Simulation summary

AlN(0001) with a mixed 3:1 NH2:NH3 termination, one group on every top Al atom, reaction N-H* + Ru(acac)3 → N-Ru(acac)2* + Hacac (Ru(acac)3 = tris(acetylacetonato)ruthenium), in-plane cell area 1.00 nm²
functional: r²SCAN+rVV10
remark: the polar slab has an unscreened field
Ru–N bond length of the newly formed bond in the product: 1.99 angstrom

a-Si3N4 with 4.3 NH2/nm² and 4.3 NH/nm², reaction N-H* + RuCp2 → N-Ru(C5H5)* + CpH (RuCp2 = bis(cyclopentadienyl)ruthenium), in-plane cell area 1.16 nm²
functional: r²SCAN+rVV10
remark: its edge-sharing tetrahedra may be unusually reactive; one patch of a glass that a learned potential made; the slab has a lower form
Ru–N bond length of the newly formed bond in the product: 1.96 angstrom